Q: What does r²SCAN give for Vac(Zn)⁰ in monoclinic LaZnF5 [C2/c, monoclinic] (28-atom host supercell, chemical potentials taken from the elemental phases)?
A: The energy of formation is 9.1 eV.

Q: What does r²SCAN give for Vac(Hg)⁰ in monoclinic HgMoO4 [C2/c, monoclinic] (24-atom host supercell, chemical potentials taken from the elemental phases)?
A: The energy of formation is 3.9 eV.

Task: estimate the vdW-DF-cx result for Vac(Zn)⁰ in cubic ZrMoZn4 [F-43m, cubic] (24-atom host supercell, chemical potentials taken from the elemental phases) (remark: doubtful: it includes the strain energy of another functional's geometry).
Answer: energy of formation 2.0 eV

Task: estimate the PBEsol result for B(Pd)⁰ in tetragonal MgRh2PdB [P4/mmm, tetragonal] (30-atom host supercell, chemical potentials taken from the elemental phases).
Answer: energy of formation 0.4 eV

Task: estimate the PBEsol+D3(BJ) result for Vac(Se)⁰ (site 1 of 3) in orthorhombic Ga4TeSe3 [Pmn2_1, orthorhombic] (32-atom host supercell, chemical potentials taken from the elemental phases) (remark: doubtful: it includes the strain energy of another functional's geometry).
Answer: energy of formation 3.2 eV

Q: What does LDA give for Vac(P)⁰ (next to 4 Al) in rhombohedral InAlPSb [R3m, rhombohedral] (32-atom host supercell, chemical potentials taken from the elemental phases) (remark: doubtful: it includes the strain energy of another functional's geometry)?
A: The energy of formation is 3.4 eV.

Task: estimate the r²SCAN result for a neutral Te-on-I antisite in Rb2TeBr4I2 [I4/m] (36-atom cell, from the pure elements).
Answer: energy of formation 2.0 eV

Q: What does r²SCAN give for a neutral Ni-on-In antisite (9-fold site) in La3NiIn5 [P31m] (27-atom cell, from the pure elements)?
A: The energy of formation is 1.0 eV.

Task: estimate the r²SCAN result for Vac(Cd)⁰ in tetragonal CdSiAs2 [P-4m2, tetragonal] (32-atom host supercell, chemical potentials taken from the elemental phases).
Answer: energy of formation 1.0 eV

Task: estimate the vdW-DF3-opt2 result for La(Mg)⁰ in tetragonal MgLaPtGe2 [I-4m2, tetragonal] (25-atom host supercell, chemical potentials taken from the elemental phases) (remark: doubtful: it includes the strain energy of another functional's geometry).
Answer: energy of formation 1.0 eV

Task: estimate the r²SCAN result for B(Al)⁰ (site 1 of 5) in trigonal Al5BN3As3 [P3m1, trigonal] (48-atom host supercell, chemical potentials taken from the elemental phases).
Answer: energy of formation 4.2 eV

Task: estimate the r²SCAN result for Al(Sb)⁰ (site 4 of 4) in trigonal GaAl3Sb4 [P3m1, trigonal] (32-atom host supercell, chemical potentials taken from the elemental phases) (remark: doubtful).
Answer: energy of formation 2.5 eV

Task: estimate the PBEsol result for Zn(Hf)⁰ (13-fold site) in monoclinic Hf3Pt2PdZnIn2 [Cm, monoclinic] (27-atom host supercell, chemical potentials taken from the elemental phases) (remark: doubtful: it relaxed to a cell whose proportions differ from the given one's by over 8%).
Answer: energy of formation 1.7 eV

Q: What does PET-OMat-S (machine-learned potential) give for Vac(Si)⁰ (site 2 of 2) in tetragonal SrLaRu2Si2 [P4mm, tetragonal] (24-atom host supercell, chemical potentials taken from the elemental phases)?
A: The energy of formation is 3.6 eV.

Q: What does r2SCAN+D3(BJ) give for a neutral Ta vacancy in TaPt2SSe5 [Cm] (36-atom cell, from the pure elements)?
A: The energy of formation is 2.5 eV.

Task: estimate the LDA result for a neutral Ba vacancy (next to 9 Ba, 1 In and 3 Mg) in Ba6Mg2In [Fmmm] (27-atom cell, from the pure elements) (remark: doubtful: it includes the strain energy of another functional's geometry).
Answer: energy of formation 2.1 eV

Q: What does r²SCAN give for Vac(Ag)⁰ (7-fold site) in orthorhombic Sr7Pd2Ag2 [Imm2, orthorhombic] (33-atom host supercell, chemical potentials taken from the elemental phases)?
A: The energy of formation is 0.5 eV.

Task: estimate the r²SCAN result for Vac(Sr)⁰ in rhombohedral BaSrZnAl [R3m, rhombohedral] (28-atom host supercell, chemical potentials taken from the elemental phases).
Answer: energy of formation 2.0 eV

Task: estimate the PET-OMat-S (machine-learned potential) result for a neutral Al vacancy (site 1 of 3) in Ga2Al3P4As [Imm2] (30-atom cell, from the pure elements).
Answer: energy of formation 4.3 eV

Q: What does HSE06 give for Al(Cu)⁰ (site 2 of 2) in monoclinic TiCu6Al6 [C2/m, monoclinic] (26-atom host supercell, chemical potentials taken from the elemental phases) (remark: doubtful: it includes the strain energy of another functional's geometry)?
A: The energy of formation is 0.5 eV.

Q: What does r2SCAN+rVV10 give for Ba(i)⁰ in trigonal BaFeO6I [P312, trigonal] (27-atom host supercell, chemical potentials taken from the elemental phases) (remark: not the ground state)?
A: The energy of formation is -2.4 eV.

Q: What does PET-MAD-S 1.6 (machine-learned potential) give for a neutral Ba vacancy in BaPt2As2 [I4/mmm] (25-atom cell, from the pure elements)?
A: The energy of formation is 4.3 eV.

Task: estimate the r²SCAN result for Mg(i)⁰ in orthorhombic SrMg2WN4 [Pmn2_1, orthorhombic] (32-atom host supercell, chemical potentials taken from the elemental phases).
Answer: energy of formation 4.6 eV

Q: What does PBEsol give for a neutral Au-on-Ga antisite (5-fold site) in Ba2AuGa3Ge4 [P-4m2] (40-atom cell, from the pure elements)?
A: The energy of formation is -0.6 eV.